First-principles data

When the bond-breaking step that turns adsorbed CH3CH(CH3)NH into adsorbed CH3CH(CH3)N plus hydrogen adatom on Al/Ni-terminated NiAl(110) is calculated with harmonic transition-state theory on RPBE//rev-vdW-DF2, the lg(k_fwd/s⁻¹) at 200 °C is 4.3, the lg(k_fwd/s⁻¹) at 300 °C is 5.8, the lg(k_fwd/s⁻¹) at 400 °C is 6.9 and the log10 of the reverse rate constant in s⁻¹ at 300 °C, per site at unit coverages is 4.3.
When N(CH3)2(ads) → CH3NCH2(ads) + H(ads) on Si-terminated Mo3Si(110) is calculated with harmonic transition-state theory on r²SCAN+rVV10//rev-vdW-DF2 (remark: the same calculation in rev-vdW-DF2 missed its lab check on barriers), the lg(k_fwd/s⁻¹) at 200 °C is 3.3, the lg(k_fwd/s⁻¹) at 300 °C is 5.0, the lg(k_fwd/s⁻¹) at 400 °C is 6.1 and the log10 of the reverse rate constant in s⁻¹ at 300 °C, per site at unit coverages is 8.2.
When the reaction Co(iPr-amd)* → Co* + iPr-amd* on Si-terminated CoSi2(111) (iPr-amd: N,N'-diisopropylacetamidinate) is calculated with harmonic transition-state theory on optB88-vdW//rev-vdW-DF2 (remark: the same calculation in rev-vdW-DF2 missed its lab check on barriers; the saddle has no imaginary mode on a rigid slab), the lg(k_fwd/s⁻¹) at 200 °C is 0.0, the lg(k_fwd/s⁻¹) at 300 °C is 2.1, the lg(k_fwd/s⁻¹) at 400 °C is 3.6 and the log10 of the reverse rate constant in s⁻¹ at 300 °C, per site at unit coverages is 6.7.
When the reaction Al(N(CH3)2)I2* → AlI2* + N(CH3)2* on Al/Sc-terminated Al3Sc(111) is calculated with harmonic transition-state theory on r²SCAN+rVV10//rev-vdW-DF2 (remark: the same calculation in rev-vdW-DF2 missed its lab check on barriers), the lg(k_fwd/s⁻¹) at 200 °C is 3.6, the lg(k_fwd/s⁻¹) at 300 °C is 5.4, the lg(k_fwd/s⁻¹) at 400 °C is 6.6, the log10 of the reverse rate constant in s⁻¹ at 300 °C, per site at unit coverages is 8.9 and the log10 of the reactive sticking probability at 300 °C is 0.0.